Q: What does r²SCAN+rVV10 give for PdMo(NH3)4O4 in I41/amd?
A: The B/G ratio is 4.14, the speed of longitudinal sound waves is 4.07 km/s, the sound velocity v<sub>T</sub> (shear mode) is 1.74 km/s, the Debye sound velocity v<sub>D</sub> is 1.97 km/s, the T<sub>D</sub> is 276 K and the minimum lattice thermal conductivity κ<sub>min</sub> is 0.93 W/mK.

Q: What does r²SCAN give for Ag<sub>3</sub>Bi<sub>3</sub>SnS<sub>8</sub> in R-3m?
A: The B/G ratio is 2.91, the speed of longitudinal sound waves is 3.70 km/s, the sound velocity v<sub>T</sub> (shear mode) is 1.80 km/s, the Debye sound velocity v<sub>D</sub> is 2.02 km/s, the T<sub>D</sub> is 211 K and the minimum lattice thermal conductivity κ<sub>min</sub> is 0.50 W/mK.

Q: What does r²SCAN give for Mg<sub>3</sub>Zn<sub>2</sub> in Immm (remark: metallic, and in good metals electrons carry most of the heat)?
A: The B/G ratio is 1.73, the speed of longitudinal sound waves is 5.11 km/s, the sound velocity v<sub>T</sub> (shear mode) is 2.92 km/s, the Debye sound velocity v<sub>D</sub> is 3.24 km/s, the T<sub>D</sub> is 361 K and the minimum lattice thermal conductivity κ<sub>min</sub> is 0.85 W/mK.

Task: estimate the r²SCAN result for TiZnBi in I4/mmm (remark: metallic, and in good metals electrons carry most of the heat).
Answer: B/G ratio 1.70, speed of longitudinal sound waves 3.82 km/s, sound velocity v<sub>T</sub> (shear mode) 2.19 km/s, Debye sound velocity v<sub>D</sub> 2.44 km/s, T<sub>D</sub> 265 K and minimum lattice thermal conductivity κ<sub>min</sub> 0.61 W/mK

Q: What does r²SCAN give for Sr3LaB24 in Cmmm (remark: metallic, and in good metals electrons carry most of the heat)?
A: The B/G ratio is 1.29, the speed of longitudinal sound waves is 9.33 km/s, the sound velocity v<sub>T</sub> (shear mode) is 5.77 km/s, the Debye sound velocity v<sub>D</sub> is 6.36 km/s, the T<sub>D</sub> is 868 K and the minimum lattice thermal conductivity κ<sub>min</sub> is 2.4 W/mK.

Q: What does r²SCAN give for Ti3V3Ir2 in Pmm2 (remark: metallic, and in good metals electrons carry most of the heat)?
A: The B/G ratio is 2.31, the speed of longitudinal sound waves is 5.80 km/s, the sound velocity v<sub>T</sub> (shear mode) is 3.04 km/s, the Debye sound velocity v<sub>D</sub> is 3.40 km/s, the T<sub>D</sub> is 415 K and the minimum lattice thermal conductivity κ<sub>min</sub> is 1.1 W/mK.

Q: What does r²SCAN give for KRhF<sub>6</sub> in R-3?
A: The B/G ratio is 1.86, the speed of longitudinal sound waves is 3.07 km/s, the sound velocity v<sub>T</sub> (shear mode) is 1.71 km/s, the Debye sound velocity v<sub>D</sub> is 1.91 km/s, the T<sub>D</sub> is 234 K and the minimum lattice thermal conductivity κ<sub>min</sub> is 0.61 W/mK.

Task: estimate the r²SCAN result for YFeSn<sub>2</sub> in P-1 (remark: metallic, and in good metals electrons carry most of the heat).
Answer: B/G ratio 2.99, speed of longitudinal sound waves 3.69 km/s, sound velocity v<sub>T</sub> (shear mode) 1.77 km/s, Debye sound velocity v<sub>D</sub> 2.00 km/s, T<sub>D</sub> 208 K and minimum lattice thermal conductivity κ<sub>min</sub> 0.49 W/mK